tetragonal ordered Mg0.5Cd0.5S [I-42d, #122] / r2SCAN / conduction-band density-of-states effective mass 0.25 m_0 / effective density of states at the conduction band edge at room temperature 3.1e+18 cm⁻³ / energy separation to the next conduction band 1.33 eV / mh* 1.3 m_0 / m*_DOS,h 2.4 m_0 / valence-band effective DOS at room temperature 9.4e+19 cm⁻³
tetragonal In9La2Sr [P4/mmm, #123] / r2SCAN / volume-normalized absorption cross section of a small nanosphere in water (400–700 nm) 17 μm²/μm³ / volume-normalized absorption cross section of a small nanosphere in water (700–1350 nm) 2.8 μm²/μm³
tetragonal Al2Ir3Mo [P4/mmm, #123] / r2SCAN / position of the reflectivity dip 430 nm / dip reflectance 49 %
monoclinic Sn2NpCl8 [C2/m, #12], Np-237 Moessbauer spectrometry / r2SCAN+rVV10 / δ(Np) relative to NpAl2 -4 mm/s
orthorhombic RhSbTe [Pca2_1, #29] / r2SCAN / C11 236 GPa / C12 51.5 GPa / C13 52.0 GPa / C22 233 GPa / C23 50.5 GPa / C33 237 GPa
tetragonal Rh5NiCo2 [I4/mmm, #139] / r2SCAN / local magnetic moment on Co 2.25 μB / local magnetic moment on Ni 0.95 μB
cubic ZnPtPdTi [F-43m, #216] / r2SCAN / unscreened Drude plasma frequency ħω_p 4.23 eV / lowest plasmon energy ħω_pl 12.39 eV / −Re(ε)/Im(ε) at a wavelength of 633 nm 0.11 / solar energy absorption of an opaque layer 43 % / visible transmittance T_vis at a film thickness of 10 nm 35 % / average interband ε₂ between 800 and 2500 nm 45
tetragonal SnPd4Sc3 [P4/mmm, #123] / r2SCAN / N_3d(EF) of Sc in states/(eV·Sc atom) 0.67 / N_4d(EF) of Pd in states/(eV·Pd atom) 0.21 / N_5s(EF) of Sn in states/(eV·Sn atom) 0.039 / N_5p(EF) of Sn in states/(eV·Sn atom) 0.49
tetragonal BiAgF4 [P4/mmm, #123] / r2SCAN / conduction-band effective mass parallel to the ab plane 0.45 m_0 / me* along c 0.70 m_0
orthorhombic europium(II) iodide [Pnma, #62] / r2SCAN+rVV10 / average net Bader charge per Eu atom 1.48 e / average net Bader charge per I atom -0.74 e
orthorhombic SnIn2La2 [Cmcm, #63] / r2SCAN / N_5d(EF) of La in states/(eV·La atom) 0.79 / N_4f(EF) of La in states/(eV·La atom) 0.063 / N_5s(EF) of In in states/(eV·In atom) 0.021 / N_5p(EF) of In in states/(eV·In atom) 0.26 / N_5s(EF) of Sn in states/(eV·Sn atom) 0.005 / N_5p(EF) of Sn in states/(eV·Sn atom) 0.14
monoclinic Au3F8 [P2_1/c, #14] / r2SCAN+rVV10 / hole effective mass at 11° from the c axis 15 m_0 / mh* along b 18 m_0 / m* of holes at 11° from the normal to (100) 44 m_0
trigonal Mg2CaSr3Ba2Si4O16 [P3m1, #156] / r2SCAN / conduction-band density-of-states effective mass 0.44 m_0 / effective density of states at the conduction band edge at room temperature 7.3e+18 cm⁻³ / energy separation to the next conduction band 0.39 eV / mh* 5.7 m_0 / m*_DOS,h 8.4 m_0 / valence-band effective DOS at room temperature 6.2e+20 cm⁻³
rhombohedral BiY3Pb4O14 [R-3m, #166] / r2SCAN / shortest Pb–O distance 2.15 Å / shortest Y–O distance 2.30 Å / shortest Bi–O distance 2.39 Å
triclinic C9H10O4 [P1, #1] / r2SCAN+rVV10 / average net Bader charge per C atom 0.33 e / average net Bader charge per H atom 0.18 e / average net Bader charge per O atom -1.21 e
YFe4P12 [Im-3] / r2SCAN / interband ε2 at 0.5 eV 16 / interband ε2 at 0.75 eV 5.1 / interband ε2 at 1 eV 3.8 / interband ε2 at 1.25 eV 1.5 / interband ε2 at 1.5 eV 3.0 / interband ε2 at 2 eV 15